compound & case & method & remark & lower limit of log10 of the uptake-rate ratio Cu(111)/SiOCH at 150 °C & lower limit of log10 of the uptake-rate ratio Cu(111)/SiOCH at 250 °C & lower limit of log10 of the uptake-rate ratio Cu(111)/SiOCH at 350 °C & upper limit of the common logarithm of the uptake rate on Cu(111) divided by that on SiOCH, 150 °C & upper limit of the common logarithm of the uptake rate on Cu(111) divided by that on SiOCH, 250 °C & upper limit of the common logarithm of the uptake rate on Cu(111) divided by that on SiOCH, 350 °C \\
\hline
bare Cu(111) versus methylated amorphous SiO2 (SiOCH model) with 2.8 Si-CH3 per nm² and 1.4 OH per nm² & initial uptake of bis(ethylcyclopentadienyl)ruthenium after the inhibitor (tert-butyl)(dimethylamino)dimethylsilane (100 Pa; a layer with a one-molecule gap in each cell wherever it stays, which leaves SiOCH with none), precursor at 10 Pa & transition-state theory on optB88-vdW//r2SCAN+rVV10 (no better than guessing on published processes) & r2SCAN+rVV10 missed its lab check on sticking probabilities; first steps on ideal surfaces, not a film's selectivity; one patch of a glass that a learned potential made; the limits are for a further step that takes 1 s or no time; the slab may have a lower form; this approach missed its lab check on selectivity; uptake on Cu(111) may be too high; uptake on SiOCH may be too high & 9.4 & 9.8 & 7.6 & 18.1 & 13.2 & 10.4 \\